Calculated properties

## monoclinic Fe2Co2Al7 (C2/m, monoclinic), (010) facet, 11.1 Å thick film
EAM (force field) results
specific surface energy: 1.36 J/m^2